Computed values

At the r2SCAN level, an O atom (bonded to 3 In and 1 Zn; 3.46 Å from the defect) at an O vacancy (charge +2; the missing O was bonded to 1 In and 3 Zn; nearest metals Zn at 1.8 Å, Zn at 2.0 Å, In at 2.7 Å, Zn at 2.7 Å and In at 3.3 Å) in amorphous In-Zn oxide (In:Zn = 2:1) (remark: such values missed their lab check; a learned potential made the glass) shows a ¹⁷O C_Q of -3.40 MHz and an asymmetry parameter η of the electric field gradient tensor of 0.56.

At the r2SCAN level, an O atom (bonded to 2 Ga and 1 Zn; 3.85 Å from the defect) at interstitial H (charge +1; as a hydroxyl; nearest metals Ga at 2.4 Å, Ga at 2.5 Å, Ga at 2.6 Å, Zn at 2.9 Å and Zn at 3.1 Å) in Ga-Zn-O in the amorphous phase (Ga:Zn at. ratio 1:1) (remark: such values missed their lab check; a learned potential made the glass; includes a lasting rearrangement of the glass) shows a ¹⁷O C_Q of 4.83 MHz and an asymmetry parameter η of the electric field gradient tensor of 0.24.

According to r2SCAN with semicore states, an O atom (bonded to 4 In at 2.10 to 2.25 Å) in In-Ga-O in the amorphous phase (In:Ga at. ratio 2:1) (no defects, quench #6) (remark: such values missed their lab check; a learned potential made the glass) has a ¹⁷O C_Q of 1.89 MHz.

According to LAK on r2SCAN geometries, an O atom (bonded to 2 Ga and 1 Zn; 3.86 Å from the defect) at interstitial H (charge -1; as a hydroxyl; nearest metals Ga at 2.3 Å, Zn at 2.4 Å, Ga at 2.5 Å, Ga at 2.5 Å and Zn at 2.7 Å) in amorphous Ga-Zn oxide (Ga:Zn = 2:1) (remark: such values missed their lab check; a learned potential made the glass; metals trap two of the electrons; includes a lasting rearrangement of the glass) has a ¹⁷O C_Q of 5.12 MHz.

According to LAK on r2SCAN geometries, an O atom (bonded to 2 In, 1 Ga and 2 Zn; 3.19 Å from the defect) at an O vacancy with one H 2.6 Å away (charge -1; as H on metal; the missing O was bonded to 3 In and 1 Zn; the metals nearest to the vacant site are In at 1.8 Å, Zn at 2.3 Å, In at 2.3 Å, In at 2.6 Å and Zn at 2.8 Å) in amorphous In-Ga-Zn oxide (In:Ga:Zn = 2:1:3) (remark: such values missed their lab check; a learned potential made the glass; it may ionize in a larger cell; metals trap two of the electrons, and in HSE06 such forms are almost never as stable as charge +1) has a ¹⁷O C_Q of 1.29 MHz.

At the HSE06 on r2SCAN geometries level, an O atom (bonded to 3 Ga; 3.14 Å from the defect) at an O vacancy holding one H (charge -1; as H on metal; the missing O was bonded to 2 Ga and 1 Zn; nearest metals Zn at 1.8 Å, Ga at 1.9 Å, Ga at 2.1 Å, Zn at 2.7 Å and Ga at 3.4 Å) in Ga-Zn-O in the amorphous phase (Ga:Zn at. ratio 1:2) (remark: such values missed their lab check; a learned potential made the glass; metals trap two of the electrons, and in HSE06 such forms are almost never as stable as charge +1) shows a ¹⁷O C_Q of 5.54 MHz.

According to r2SCAN, an O atom (bonded to 1 In, 1 Ga and 2 Zn; 3.16 Å from the defect) at an O vacancy holding one H (charge +1; as H on metal; the missing O was bonded to 2 In and 2 Zn; nearest metals Zn at 1.7 Å, In at 2.2 Å, In at 2.5 Å, Zn at 2.7 Å and Ga at 3.2 Å) in In-Ga-Zn oxide (amorphous, 1:1:2 metal atomic ratio) (remark: such values missed their lab check; a learned potential made the glass) has a ¹⁷O C_Q of 3.99 MHz and an asymmetry parameter η of the electric field gradient tensor of 0.50.

At the r2SCAN level, an O atom (bonded to 3 Ga; 3.68 Å from the defect) at an O vacancy with two H 4.2 and 7.2 Å away (charge +2; as one H on metal and a hydroxyl; the missing O was bonded to 3 Ga; the metals nearest to the vacant site are Ga at 1.9 Å, Ga at 2.2 Å, Ga at 2.3 Å, Ga at 3.0 Å and Ga at 3.0 Å) in amorphous In-Ga oxide (In:Ga = 1:5) (remark: such values missed their lab check; a learned potential made the glass) shows a ¹⁷O C_Q of 4.07 MHz and an asymmetry parameter η of the electric field gradient tensor of 0.71.

At the r2SCAN level, an O atom (bonded to 1 In and 2 Ga; 3.93 Å from the defect) at interstitial H (charge +1; as a hydroxyl; nearest metals Zn at 2.2 Å, Zn at 2.4 Å, Ga at 2.4 Å, In at 2.7 Å and Zn at 2.8 Å) in amorphous In-Ga-Zn oxide (In:Ga:Zn = 1:3:6) (remark: such values missed their lab check; a learned potential made the glass) shows a ¹⁷O C_Q of 5.20 MHz and an asymmetry parameter η of the electric field gradient tensor of 0.33.

According to LAK on r2SCAN geometries, an O atom (bonded to 1 In and 2 Ga at 1.79 to 2.11 Å) in In-Ga-Zn oxide (amorphous, 1:4:1 metal atomic ratio) (no defects, quench #3) (remark: such values missed their lab check; a learned potential made the glass) has a ¹⁷O C_Q of 3.99 MHz.

At the r2SCAN level, an O atom (bonded to 1 In and 3 Zn; 2.97 Å from the defect) at an O vacancy (charge 0; the missing O was bonded to 4 Zn; nearest metals Zn at 1.6 Å, Zn at 1.7 Å, Zn at 1.8 Å, Zn at 2.0 Å and Zn at 3.4 Å) in amorphous In-Zn oxide (In:Zn = 1:5) (remark: such values missed their lab check; a learned potential made the glass) shows a ¹⁷O C_Q of 2.86 MHz and an asymmetry parameter η of the electric field gradient tensor of 0.09.

According to HSE06 on r2SCAN geometries, an O atom (bonded to 4 In; 3.08 Å from the defect) at interstitial H (charge +1; as a hydroxyl; nearest metals In at 2.6 Å, Ga at 2.7 Å, In at 2.7 Å, In at 2.8 Å and In at 2.8 Å) in In-Ga-Zn oxide (amorphous, 3:1:1 metal atomic ratio) (remark: such values missed their lab check; a learned potential made the glass; the sign means little, as η is near 1) has a ¹⁷O C_Q of 1.38 MHz.

According to r2SCAN, an O atom (bonded to 3 Ga; 3.88 Å from the defect) at an O vacancy (charge 0; the missing O was bonded to 3 Ga; nearest metals Ga at 1.4 Å, Ga at 1.6 Å, Ga at 2.3 Å, Ga at 3.1 Å and Ga at 3.6 Å) in non-crystalline Ga2O3 (remark: such values missed their lab check; a learned potential made the glass) has a ¹⁷O C_Q of 6.23 MHz and an asymmetry parameter η of the electric field gradient tensor of 0.15.

According to LAK on r2SCAN geometries, an O atom (bonded to 1 In and 2 Ga; 2.90 Å from the defect) at interstitial H (charge -1; as H on metal; nearest metals In at 1.8 Å, Zn at 2.1 Å, Ga at 2.7 Å, Zn at 3.1 Å and Ga at 3.5 Å) in amorphous In-Ga-Zn oxide (In:Ga:Zn = 3:2:1) (remark: such values missed their lab check; a learned potential made the glass; usually not the lowest form at this charge) has a ¹⁷O C_Q of 4.50 MHz.

At the r2SCAN level, an O atom (of a hydroxyl; neighbours Ga at 1.95 Å (which has 3 O), In at 2.16 Å (5 O); H at 1.015 Å; 1.02 Å from the defect) at interstitial H (charge -1; as a hydroxyl; nearest metals Ga at 2.3 Å, In at 2.4 Å, Ga at 2.6 Å, In at 2.6 Å and In at 3.4 Å) in In-Ga-O in the amorphous phase (In:Ga at. ratio 3:1) (remark: such values missed their lab check; a learned potential made the glass; it may ionize in a larger cell; metals trap two of the electrons, and in HSE06 such forms are almost never as stable as charge +1) shows a ¹⁷O C_Q of 4.94 MHz and an asymmetry parameter η of the electric field gradient tensor of 0.40.

At the r2SCAN level, an O atom (bonded to 3 In; 3.57 Å from the defect) at an O vacancy (charge 0; the missing O was bonded to 2 In and 1 Ga; nearest metals Ga at 1.5 Å, In at 1.7 Å, In at 2.5 Å, Ga at 2.8 Å and Zn at 3.1 Å) in In-Ga-Zn oxide (amorphous, 2:3:1 metal atomic ratio) (remark: such values missed their lab check; a learned potential made the glass) shows a ¹⁷O C_Q of 5.97 MHz and an asymmetry parameter η of the electric field gradient tensor of 0.21.

At the r2SCAN level, an O atom (bonded to 3 In and 1 Zn; 3.37 Å from the defect) at an O vacancy holding one H (charge -1; as H on metal; the missing O was bonded to 3 In and 1 Zn; nearest metals In at 2.1 Å, In at 2.1 Å, Zn at 2.2 Å, In at 2.6 Å and Zn at 3.7 Å) in In-Ga-Zn oxide (amorphous, 10:1:1 metal atomic ratio) (remark: such values missed their lab check; a learned potential made the glass; it may ionize in a larger cell; metals trap two of the electrons, and in HSE06 such forms are almost never as stable as charge +1) shows a ¹⁷O C_Q of 2.93 MHz and an asymmetry parameter η of the electric field gradient tensor of 0.78.

At the HSE06 on r2SCAN geometries level, an O atom (bonded to 3 Ga and 1 Zn; 3.43 Å from the defect) at interstitial H (charge +1; as a hydroxyl; nearest metals Ga at 2.3 Å, Zn at 2.4 Å, Zn at 2.8 Å, Ga at 3.0 Å and Ga at 3.3 Å) in Ga-Zn-O in the amorphous phase (Ga:Zn at. ratio 5:1) (remark: such values missed their lab check; a learned potential made the glass) shows a ¹⁷O C_Q of 4.00 MHz.

At the LAK on r2SCAN geometries level, an O atom (bonded to 2 In and 1 Ga at 1.89 to 2.14 Å) in In-Ga-Zn oxide (amorphous, 4:1:1 metal atomic ratio) (no defects, quench #5) (remark: such values missed their lab check; a learned potential made the glass) shows a ¹⁷O C_Q of 4.41 MHz.

At the LAK on r2SCAN geometries level, an O atom (bonded to 2 In and 1 Ga; 3.97 Å from the defect) at an O vacancy holding two H (charge 0; as two H on metals; the missing O was bonded to 3 In; nearest metals In at 1.9 Å, In at 2.1 Å, In at 2.3 Å, In at 3.1 Å and Ga at 3.4 Å) in In-Ga-Zn oxide (amorphous, 2:1:1 metal atomic ratio) (remark: such values missed their lab check; a learned potential made the glass; the sign means little, as η is near 1) shows a ¹⁷O C_Q of 3.39 MHz.

At the LAK on r2SCAN geometries level, an O atom (bonded to 2 In and 1 Ga; 2.69 Å from the defect) at interstitial H (charge -1; as H on metal; nearest metals In at 1.8 Å, In at 2.2 Å, In at 2.5 Å, Ga at 3.0 Å and Ga at 3.2 Å) in In-Ga-O in the amorphous phase (In:Ga at. ratio 1:1) (remark: such values missed their lab check; a learned potential made the glass; usually not the lowest form at this charge) shows a ¹⁷O C_Q of -2.93 MHz.

At the r2SCAN level, an O atom (bonded to 2 In and 2 Zn; 3.27 Å from the defect) at an O vacancy (charge +2; the missing O was bonded to 1 In and 3 Zn; nearest metals Zn at 2.2 Å, In at 2.2 Å, Zn at 2.3 Å, Zn at 2.3 Å and In at 2.8 Å) in amorphous In-Ga-Zn oxide (In:Ga:Zn = 5:1:3) (remark: such values missed their lab check; a learned potential made the glass) shows a ¹⁷O C_Q of -2.41 MHz and an asymmetry parameter η of the electric field gradient tensor of 0.87.

According to LAK on r2SCAN geometries, an O atom (bonded to 1 In, 1 Ga and 1 Zn; 3.60 Å from the defect) at interstitial H (charge +1; as a hydroxyl; nearest metals Zn at 2.3 Å, In at 2.6 Å, Ga at 2.8 Å, Zn at 2.9 Å and Ga at 2.9 Å) in amorphous In-Ga-Zn oxide (In:Ga:Zn = 1:3:2) (remark: such values missed their lab check; a learned potential made the glass; includes a lasting rearrangement of the glass) has a ¹⁷O C_Q of 4.70 MHz.

According to LAK on r2SCAN geometries, an O atom (bonded to 2 In and 1 Zn at 1.93 to 2.10 Å) in amorphous In-Zn oxide (In:Zn = 5:1) (defect-free, quenched sample 6) (remark: such values missed their lab check; a learned potential made the glass) has a ¹⁷O C_Q of 5.02 MHz.